Computed values

* tetragonal ordered ZrIn0.5Al0.5 (P4/mmm, No. 123), (110) surface plane, 4.3-Å-thick slab: r2SCAN+rVV10 surface energy σ 1.66 J m-2